r²SCAN gives monoclinic Cd3 Hg2 Se2 Te3 (space group #8) (under biaxial strain of +1.6% in the (001) plane) a strain-induced change in total energy of 3.606 meV atom⁻¹ and a ⟨σ∥⟩ (tension positive) of 1.170 GPa.
r²SCAN predicts that rhombohedral tetrapotassium cadmium hexachloride (space group #167) (under biaxial strain of -3% in the (0001) plane) has a strain-induced change in total energy of 7.554 meV atom⁻¹ and a ⟨σ∥⟩ (tension positive) of -1.328 GPa.
MACE-MPA-0 (machine-learned potential) gives B2 ruthenium monoaluminide (under biaxial strain of -0.8% in the (110) plane) a strain-induced change in total energy of 2.232 meV atom⁻¹ and a ⟨σ∥⟩ (tension positive) of -3.337 GPa.
GAM gives rhombohedral S1 Sn5 Te4 (space group #166) (under biaxial strain of -1% in the (10-10) plane) a strain-induced change in total energy of -1.186 meV atom⁻¹ and a ⟨σ∥⟩ (tension positive) of -0.333 GPa.